oxygen interstitial near the heterointerface of an amorphous HfO2 film on amorphous In3GaZn2O8, depth of 5.4 Å in amorphous In3GaZn2O8 from interface 2, 2 O neighbor(s) in charge state +2, 2 In and 1 Zn neighbor(s) in charge state -2 / r2SCAN (remark: one site in one model; one charge is only metastable; the glass itself may hold the carrier; its depth differs with its charge; the same calculation in HSE06 missed its lab check) / transition level above valence band of amorphous In3GaZn2O8 (+2/0): -0.09 eV / transition level above valence band of amorphous In3GaZn2O8 (+1/0): -0.22 eV
oxygen interstitial near the heterointerface of an amorphous Al2O3 film on amorphous In3GaZn2O8, a-Al2O3 side, 5.6 Å from interface 1, nearest neighbors 1 Al and 1 O (q = 0), 3 Al (q = -2) / HISS (remark: one site in one model; the same calculation in HSE06 missed its lab check) / transition level above valence band of amorphous In3GaZn2O8 (0/-2): 2.58 eV